Computed values

crystal  symmetry  case  theory  energy relative to the unstrained cell [meV/atom]  mean in-plane stress, positive in tension [GPa]
monoclinic W<sub>2</sub>S<sub>3</sub>Se  Cm, no. 8  -2% biaxial strain in the (100) plane  PET-OMAD-S+D3(BJ) (machine-learned potential)  13.81  -6.640